r2SCAN meta-GGA gives LiCeClF4 (space group C2/m) an energy separation between the two highest valence bands of 0.29 eV.